Computed values

Formula; Symmetry; System; Theory; Result
orthorhombic Au₃Ag₄; Immm; uniaxial strain ∥ [010]: +1.2%; r2SCAN; "lattice parameter a 2.866 Å; lattice constant b 4.202 Å; c-axis length 20.23 Å; density 13.94 g/cm^3; average nearest-neighbour interatomic distance 2.866 Å; shortest center-to-vertex distance in the Ag coordination polyhedron 2.866 Å"
monoclinic CuAlSTe; Cc; (001) plane strained biaxially by +1%; r2SCAN; "lattice parameter a 8.081 Å; lattice constant b 8.081 Å; c-axis length 6.799 Å; density 4.586 g/cm^3; average nearest-neighbour interatomic distance 2.377 Å; shortest center-to-vertex distance in the Te coordination polyhedron 2.597 Å"